chlorine-terminated germanium (111) with one Ge-Cl bond per top-layer atom, etch step (*Ge)3GeCl + H2O(g) → (*Ge)2GeCl(OH) + *GeH (H2O breaking the Ge-Ge back bond), computational cell spanning 1.25 nm² in the surface plane; r2SCAN+rVV10; length of the new Ge-O bond in the product: 1.79 Å; length of the new Ge-H bond in the product: 1.55 Å